First-principles data

| Crystal | System | Functional | Remark | Molecular adsorption energy (negative if bound) [eV] |
|---|---|---|---|---|
| non-crystalline Si3N4 with 4.3 surface NH2 and 4.3 surface NH per square nanometer | (cyclopentadienyl)tris(dimethylamido)hafnium adsorbed on a full inhibitor layer of acetic acid (bound by AcOH + NH2* → C2H3O2* + NH3; 4.3 per nm²), less one molecule per cell,, simulation cell cross-section 1.16 nm² | ωB97M-V//r²SCAN+rVV10 | not checked against measurements; one patch of a glass that a learned potential made; the slab has a lower form | -1.11 |
| bare (100) face of TiN | bis(ethylcyclopentadienyl)ruthenium adsorbed on a full inhibitor layer of butyltrihydroxysilane (bound by Si(nBu)(OH)3 → SiC4H11O3* + ½ H2; 5.6 per nm²), less one molecule per cell,, simulation cell cross-section 1.78 nm² | r²SCAN+rVV10 | not checked against measurements | -0.66 |